Within PBE, a 2D sheet of InS (indium monosulfide) (uniaxial ΔL/L_0 = +1.5% along the in-plane direction orthogonal to a shortest lattice vector) is found to have a calculated bandgap of 1.6 eV.

Au1 S2 Sb1 (#99) (uniaxially strained by -1.2% along [110]) was studied in r2SCAN+D3(BJ), where its density of states within about 0.2 eV of the Fermi energy equals 0.221 states/eV per atom and its mean carrier speed at the Fermi energy equals 10.82 10⁵ m/s.